Task: estimate the ωB97M-V without VV10//ωB97X-D3(BJ) result for gaseous YCl2(OSiMe3) (name: dichloro(trimethylsiloxo)yttrium) (remark: not checked against measurements).
Answer: isotropic static electronic polarizability 19.3 Å^3

Q: What does ωB97M-V without VV10//ωB97X-D3(BJ) give for gaseous NbCl4(OSiMe3) (name: tetrachloro(trimethylsiloxo)niobium) (remark: not checked against measurements)?
A: The isotropic static electronic polarizability is 25.1 Å^3.